At the r²SCAN level, rhenium incorporated on the hafnium sublattice in monoclinic HfO2 (P2_1/c, monoclinic) (total magnetic moment 2 μB for q = +1 and 3 μB for q = 0) shows a generalized coordinate change ΔQ, charge states +1/0 of 4.05 amu^½ Å and a largest shift in atomic position between the relaxed +1 and 0 charge states of 0.37 angstrom.